Computed values

## InSn2GeTe4 (space group P2/m)
r²SCAN+rVV10 results
real part of the dielectric function at 633 nm: -13
Im(ε) at 633 nm: 48